crystal; space group; case; theory; remark; result
tetragonal Al₃Hf intermetallic; I4/mmm; suspended (001)-oriented film, 2.88 nm in thickness,, D0₂₂ structure, 13 atomic layers, Al-terminated on both faces, 300 K, current along [010]; r2SCAN meta-GGA; not checked against measurements; "ballistic conductance per unit width at E − EF = -0.2 eV 15.8 G₀/nm; ballistic conductance per unit width at E − EF = -0.1 eV 15.4 G₀/nm; ballistic conductance per unit width at E − EF = +0.1 eV 15.6 G₀/nm; ballistic conductance per unit width at E − EF = +0.2 eV 15.8 G₀/nm"
tetragonal CuAl₂ intermetallic; I4/mcm; suspended (100)-oriented film, 0.8 nm in thickness,, 8 atomic planes, both surfaces truncated at the Al plane 1.09 Å above the next Al plane, ordered array of 3.5 H adatoms per nm² on the upper surface, current in the [010] direction at 300 K; RPBE on rescaled r²SCAN geometries; not checked against measurements; "ballistic conductance per unit width at E − EF = -0.2 eV 7.16 G₀/nm; ballistic conductance per unit width at E − EF = -0.1 eV 7.42 G₀/nm; ballistic conductance per unit width at E − EF = +0.1 eV 7.08 G₀/nm; ballistic conductance per unit width at E − EF = +0.2 eV 7.25 G₀/nm"
Re; P63/mmc; free-standing 0.89 nm thick (0001) film, 4 atomic layers, 300 K, current along [1-100]; r2SCAN meta-GGA; not checked against measurements; "ballistic conductance per unit width at E − EF = -0.2 eV 15.9 G₀/nm; ballistic conductance per unit width at E − EF = -0.1 eV 15.3 G₀/nm; ballistic conductance per unit width at E − EF = +0.1 eV 12.2 G₀/nm; ballistic conductance per unit width at E − EF = +0.2 eV 12.1 G₀/nm"
Ti; P63/mmc; free-standing 3.94 nm thick (0001) film, 17 atomic layers, 300 K, current along [11-20]; RPBE on rescaled r²SCAN geometries; "not checked against measurements; functionals differ widely on its moments"; "ballistic-limit G/W 31.0 G₀/nm; Sharvin conductance per unit area 0.604 ×10¹⁵ S/m²; ballistic G/A as a fraction of the bulk value 0.973; σ/σ_bulk (same constant τ) 0.884; ratio of majority-spin to total ballistic conductance 51 %"
PdSi; Pnma; free-standing 1.84 nm thick (001) film, 24 atomic layers, both faces Si-terminated and cut 0.73 Å above the next Pd layer, 300 K, current along [100]; PBEsol on rescaled r²SCAN geometries; not checked against measurements; "ballistic conductance per unit width at E − EF = -0.2 eV 9.70 G₀/nm; ballistic conductance per unit width at E − EF = -0.1 eV 9.34 G₀/nm; ballistic conductance per unit width at E − EF = +0.1 eV 11.8 G₀/nm; ballistic conductance per unit width at E − EF = +0.2 eV 13.2 G₀/nm"
cubic osmium silicide (OsSi); Pm3̄m; suspended (111)-oriented film, 0.76 nm in thickness,, 9 atomic layers, Si-terminated on both sides, T = 300 K, transport along [12̄1]; PBEsol on rescaled r²SCAN geometries; not checked against measurements; "ballistic-limit G/W 6.67 G₀/nm; Sharvin conductance per unit area 0.677 ×10¹⁵ S/m²; ballistic G/A as a fraction of the bulk value 1.42; σ/σ_bulk (same constant τ) 0.738"
tetragonal niobium phosphide (NbP); I4₁md; suspended (112)-oriented film, 1.09 nm in thickness,, 10-atomic-layer slab with inequivalent surfaces, ordered Cl overlayer adsorbed on the Nb-terminated top at a coverage of 3.4 atoms nm⁻², current in the [111̄] direction at 300 K; r2SCAN meta-GGA; "not checked against measurements; magnetic here, unlike the bulk, perhaps spuriously; functionals differ widely on its moments"; "ballistic-limit G/W 2.21 G₀/nm; Sharvin conductance per unit area 0.156 ×10¹⁵ S/m²; ballistic G/A as a fraction of the bulk value 4.42; σ/σ_bulk (same constant τ) 2.63; ratio of majority-spin to total ballistic conductance 59 %; ballistic conductance relative to the clean film along the same crystal direction 0.739"
hexagonal Os; P6₃/mmc; suspended (0001)-oriented film, 0.65 nm in thickness,, thickness: 3 atomic layers, top-side adsorbate: ordered O at 7.7 atoms/nm², temperature: 300 K, transport direction: [112̄0]; RPBE on rescaled r²SCAN geometries; not checked against measurements; "ballistic conductance per unit width at E − EF = -0.2 eV 7.62 G₀/nm; ballistic conductance per unit width at E − EF = -0.1 eV 7.66 G₀/nm; ballistic conductance per unit width at E − EF = +0.1 eV 7.83 G₀/nm; ballistic conductance per unit width at E − EF = +0.2 eV 7.17 G₀/nm"
cubic tantalum carbide (TaC); Fm3̄m; suspended (111)-oriented film, 1.93 nm in thickness,, 15 atomic layers, Ta-terminated on both sides, T = 300 K, transport along [12̄1]; PBEsol + non-self-consistent spin-orbit coupling on rescaled r²SCAN geometries; not checked against measurements; "ballistic conductance per unit width at E − EF = -0.2 eV 13.6 G₀/nm; ballistic conductance per unit width at E − EF = -0.1 eV 13.9 G₀/nm; ballistic conductance per unit width at E − EF = +0.1 eV 11.7 G₀/nm; ballistic conductance per unit width at E − EF = +0.2 eV 12.6 G₀/nm"
cubic Mo; Im3̄m; suspended (110)-oriented film, 4.91 nm in thickness,, 22 atomic layers thick, [11̄1̄] transport direction, T = 300 K; PBEsol + non-self-consistent spin-orbit coupling on rescaled r²SCAN geometries; not checked against measurements; "ballistic-limit G/W 80.4 G₀/nm; Sharvin conductance per unit area 1.28 ×10¹⁵ S/m²; ballistic G/A as a fraction of the bulk value 1.00; σ/σ_bulk (same constant τ) 0.900"
orthorhombic nickel silicide (NiSi); Pnma; suspended (100)-oriented film, 1.28 nm in thickness,, 20 atomic layers, Si termination top and bottom, bulk-truncated d12(Si–Ni) = 0.87 Å, ordered Cl adatoms (5.4 nm⁻²) on the top face only, 300 K, I ∥ [001]; RPBE on rescaled r²SCAN geometries; not checked against measurements; "ballistic-limit G/W 4.52 G₀/nm; Sharvin conductance per unit area 0.270 ×10¹⁵ S/m²; ballistic G/A as a fraction of the bulk value 0.550; σ/σ_bulk (same constant τ) 0.274; ballistic conductance relative to the clean film along the same crystal direction 0.737"
tetragonal tantalum silicide (Ta₂Si); I4/mcm; suspended (101)-oriented film, 1.76 nm in thickness,, atomic layers: 27, termination: Ta on Si (both faces), unrelaxed first interlayer spacing: 0.34 Å, temperature: 300 K, current direction: [010]; PBEsol on rescaled r²SCAN geometries; not checked against measurements; "ballistic-limit G/W 4.67 G₀/nm; Sharvin conductance per unit area 0.207 ×10¹⁵ S/m²; ballistic G/A as a fraction of the bulk value 0.523; σ/σ_bulk (same constant τ) 0.201"
hexagonal tantalum nitride (TaN); P6̄m2; suspended (0001)-oriented film, 1.3 nm in thickness,, 9 atomic planes, Ta termination on each side, ordered H adsorption on the top surface at 6.7 atoms nm⁻², [11̄00] transport at 300 K; PBEsol + non-self-consistent spin-orbit coupling on rescaled r²SCAN geometries; "not checked against measurements; a slightly lower magnetic state may exist"; "ballistic-limit G/W 5.09 G₀/nm; Sharvin conductance per unit area 0.305 ×10¹⁵ S/m²; ballistic G/A as a fraction of the bulk value 16.1; σ/σ_bulk (same constant τ) 15.1"
hexagonal Co; P6₃/mmc; suspended (112̄0)-oriented film, 1.84 nm in thickness,, 15 atomic layers thick, [0001] transport direction, T = 300 K; RPBE on rescaled PBEsol geometries; "not checked against measurements; a lower magnetic state may have been missed"; "ballistic conductance per unit width at E − EF = -0.2 eV 24.6 G₀/nm; ballistic conductance per unit width at E − EF = -0.1 eV 24.8 G₀/nm; ballistic conductance per unit width at E − EF = +0.1 eV 27.2 G₀/nm; ballistic conductance per unit width at E − EF = +0.2 eV 28.1 G₀/nm"
hexagonal tantalum silicide (TaSi₂); P6₂22; suspended (101̄0)-oriented film, 1.2 nm in thickness,, 17-layer slab, Si-terminated on both sides, outermost Si–Si interlayer spacing 0.66 Å before relaxation, transport along [0001] at 300 K; PBEsol + non-self-consistent spin-orbit coupling on rescaled r²SCAN geometries; not checked against measurements; "ballistic-limit G/W 5.22 G₀/nm; Sharvin conductance per unit area 0.339 ×10¹⁵ S/m²; ballistic G/A as a fraction of the bulk value 1.01; σ/σ_bulk (same constant τ) 0.342"
cubic cobalt silicide (CoSi); P2₁3; suspended (100)-oriented film, 1.75 nm in thickness,, 32 atomic layers, Co/Si termination on both surfaces, each cut 0.87 Å above the next Co/Si layer, ordered O adlayer on the top surface at 5.2 atoms/nm², T = 300 K, transport along the lower-conductance in-plane <100> direction; r2SCAN meta-GGA; "not checked against measurements; magnetic here, unlike the bulk, perhaps spuriously"; "ballistic-limit G/W 2.85 G₀/nm; Sharvin conductance per unit area 0.126 ×10¹⁵ S/m²; ballistic G/A as a fraction of the bulk value 1.92; σ/σ_bulk (same constant τ) 1.68; ratio of majority-spin to total ballistic conductance 45 %"